Formula; Case; Method; Remark; Result
H-terminated Si(100)-(2×1), one H per dimer atom; etch step (*Si)2(*SiH)SiCl + Cl2(g) → (*Si)2SiCl2 + *SiHCl (Cl2 breaking the Si-Si dimer bond), 1.18 nm² cell; transition-state theory on r2SCAN+rVV10; "this method missed its lab check on barriers; a lower path may exist"; "common logarithm of the reaction frequency per free site in s⁻¹ at 25 °C, gas supplied at 1 Torr -0.1; common logarithm of the reaction frequency per free site in s⁻¹ at 250 °C, gas supplied at 1 Torr 1.1; common logarithm of the reaction frequency per free site in s⁻¹ at 600 °C, gas supplied at 1 Torr 1.9; log10 of the kinetic constant in s⁻¹ for the adsorbed molecule passing over the barrier at 25 °C 5.8; log10 of the kinetic constant in s⁻¹ for the adsorbed molecule passing over the barrier at 250 °C 8.6; log10 of the kinetic constant in s⁻¹ for the adsorbed molecule passing over the barrier at 600 °C 10.0"
(101)-oriented alpha-cristobalite SiO₂ with a silanol number of 4.9 OH/nm2 (all single silanols); reaction O-H* + SiH3(NMe2) → O-SiH3* + HNMe2 (first ligand exchange), 1.63 nm² cell; transition-state theory on HSE06-D3(BJ)//r2SCAN+rVV10 with a CCSD(T) cluster correction; r2SCAN+rVV10 missed its lab check on barriers; "log10 of the number of barrier crossings per second per free site from the gas at 1 Torr and 100 °C 3.5; log10 of the number of barrier crossings per second per free site from the gas at 1 Torr and 200 °C 2.7; log10 of the number of barrier crossings per second per free site from the gas at 1 Torr and 300 °C 2.3; log10 of the number of barrier crossings per second per free site from the gas at 1 Torr and 400 °C 1.9; base-10 log of the elementary-step rate constant, in s⁻¹, from the adsorbed initial state at 100 °C 5.9; base-10 log of the elementary-step rate constant, in s⁻¹, from the adsorbed initial state at 200 °C 7.0"